DFT results

ScF3(100) at its fivefold site, reaction Sc(Me2amd)* + F* + H(Me2amd)(g) → Sc(Me2amd)2* + HF(g) (Me2amd = N,N'-dimethylacetamidinate) at a top Sc atom (originally bonded to 5 F), 1.62 nm² cell
functional: HSE06-D3(BJ)//r2SCAN+rVV10
remark: not checked against measurements; a state may be metastable; crowded by its periodic images
reaction energy for uptake of the ligand: 1.44 eV